DFT results

compound; space group; system; experimental value; theory; remark; result
hexagonal SrPt5; P6/mmm; Al_Pt defect (6-fold site), 1/30 substitution; -; r²SCAN+rVV10; -; mean density of states in a window of roughly ±0.4 eV centred on EF 0.624 states/eV per atom
monoclinic Y6C3Se2; C2/m; V_C (q = 0) defect (site 2 of 2), calculated in a cell of 33 atoms; -; r2SCAN; -; mean density of states in a window of roughly ±0.4 eV centred on EF 0.418 states/eV per atom
TaNb4Ti2C7; R-3m; N substituting for C (next to 6 Ti), 4.76% N; -; HLE17; -; mean density of states in a window of roughly ±0.4 eV centred on EF 0.368 states/eV per atom
Al3N2P; Cm; neutral N vacancy (site 1 of 4), 36-atom cell; -; r2SCAN; -; "average outward relaxation of the first-neighbor shell around the defect 0.029 Å; maximum change in position of a host atom 0.391 Å"
tetragonal VMoO5; P4/n; W_Mo defect, 1/4 substitution; -; PBEsol; doubtful; cell length c 4.436 Å
monoclinic NbWMoSe6; Cm; -; -; mBEEF; -; mean density of states in a window of roughly ±0.4 eV centred on EF 0.354 states/eV per atom
Zr3Se2; I4/mmm; -; -; PET-MAD-S 1.6 (machine-learned potential); -; formation energy per atom -1.22 eV/atom
tetragonal La2Pd3AuSb4; P-4m2; V_Sb (q = 0) defect (site 1 of 3), 30-atom supercell, elemental reference states; -; HSE06; doubtful: it includes the strain energy of another functional's geometry; defect formation enthalpy ΔHf 1.04 eV
tetragonal VW2Si6; I4/mmm; -; -; HSE06; doubtful: it includes the strain energy of another functional's geometry; formation energy per atom -0.40 eV/atom
rhombohedral Hf3S2SeTe3; R3; 2D slab, thickness 1 layer; -; r2SCAN; doubtful: it includes the strain energy of another functional's geometry; formation energy per atom -1.33 eV/atom
La3CrAl3Ge2; P-62m; (10-10) surface, 6.2 Å film; -; r2SCAN; -; "mean nearest-neighbor separation 2.818 Å; geometric slab thickness excluding atomic radii 5.213 Å; minimum nearest-neighbour distance 2.687 Å"
As3 Mo3 Rb2; P-6m2; Rb-site K (site 1 of 2), on 1 of 8 sublattice sites; -; r²SCAN+D3(BJ)-ATM; -; mean density of states in a window of roughly ±0.4 eV centred on EF 0.495 states/eV per atom
monoclinic Rb2HOBr (010) surface; P21/m; film thickness 4.4 Å; -; PET-OMAD-S (machine-learned potential); -; surface energy γ 0.20 J/m2
triclinic Sb2S3; P-1; -; -; r²SCAN+D3(BJ); -; directionally averaged hole effective mass (harmonic mean) 1.700 m_0
orthorhombic ScAsSe (001) surface; Pnma; film thickness 13.6 Å; -; HISS; -; theoretical energy gap 0.79 eV
monoclinic BiAs3Se6; P21/m; P_Se defect (site 2 of 6), 1/24 substitution; -; PET-OMat-S+D3(BJ) (machine-learned potential); doubtful: it relaxed to a cell whose proportions differ from the given one's by over 8%; substitution energy E_sub 1.07 eV
trigonal InB2P2As; P3m1; Ge_As defect, 1/4 substitution; -; HSE06; -; substitution energy E_sub 0.35 eV
rhombohedral Ir2CoGa4; R-3m; Ru_Ir defect, 1/8 substitution; -; r²SCAN+SOC; -; mean density of states in a window of roughly ±0.4 eV centred on EF 0.536 states/eV per atom
rhombohedral Au6Zn8Ga (10-11) surface; R-3; film thickness 11.9 Å; -; HSE06; doubtful: the cells may differ in a second way, such as a distortion that only some of them made, so their differences needn't come from the stated change; mean density of states in a window of roughly ±0.2 eV centred on EF 0.232 states/eV per atom
In4GaP2Sb3; P1; Zn substituting for In (site 1 of 4), 1 in 16; -; r2SCAN; doubtful; substitution energy E_sub 0.38 eV
tetragonal FePd2Ni5; I4/mmm; -; -; r2SCAN; without LO-TO splitting; ω_max(Γ) 283 cm⁻¹
tetragonal Al2S3; I41md; V_Al (q = 0) defect, calculated in a cell of 40 atoms; undoped Al2S3 (α, P61): band gap = 4.1 eV (300 K); HSE06; -; "theoretical max. energy gap near EF 1.831 eV; theoretical E_LUMO − E_HOMO 1.831 eV; cell spin magnetic moment 1 μ_B; maximum local spin moment 0.338 μ_B"
orthorhombic HfTiZrNi4Si4; Imm2; -; -; HSE06; -; V/N 13.5 Å3/atom
RbNaS; P4/nmm; -; -; HSE06; -; theoretical smallest valence-to-conduction band gap at the same k-point 3.443 eV
CdHgSSe; Cm; -; -; HSE06; -; theoretical energy gap 0.82 eV
orthorhombic Ni6GaAl5 (010) surface; Cmmm; film thickness 18.3 Å; -; r2SCAN; -; work function φ 4.82 eV
M-YTaO4; C2/c; Mn_Ta defect, 1/4 substitution; -; mBJ; -; "cell spin magnetic moment 2 μ_B; maximum local spin moment 1.437 μ_B"
tetragonal ZrMoN (100) surface; P4/nmm; film thickness 8.0 Å; -; SCAN+rVV10; -; work function φ 3.41 eV
orthorhombic Ta4TiTl3; Cmmm; -; -; PBEsol; doubtful: the cell and its end members may not have kept one structure; mixing energy relative to Ti5Tl3 and Ta5Tl3 in the Cmmm structure 19.33 meV per atom
trigonal CaPtP; P-3m1; -; -; r²SCAN+SOC; doubtful; mean density of states in a window of roughly ±0.4 eV centred on EF 0.420 states/eV per atom
Sr2Ti2O5; P4/mmm; neutral C interstitial, 36-atom cell, from the pure elements; -; r²SCAN+SOC; doubtful: it includes the strain energy of another functional's geometry; defect formation enthalpy ΔHf 0.80 eV
rhombohedral Sc2GeSe4; R3m; Br_Se defect (site 1 of 4), 1/16 substitution; -; HSE06; doubtful: it includes the strain energy of another functional's geometry; substitution energy E_sub 0.23 eV